DFT results

monoclinic ordered Hf0.5Zr0.5S2 [P2/m], nanosheet, number of layers: 2 | optB88-vdW | conduction band minimum below the vacuum level: 5.4 eV